Within rev-vdW-DF2, the dissociation of adsorbed SiCl4 into adsorbed SiCl3 and adsorbed Cl on the Si-terminated (021) surface of ZrSi2 (c < a < b setting) (remark: this method missed its lab check; DFT didn't follow the whole path) is found to have a barrier height from the adsorbed reactant to the transition state of 0.30 eV and a saddle-point energy with respect to the gaseous reactant of -0.07 eV.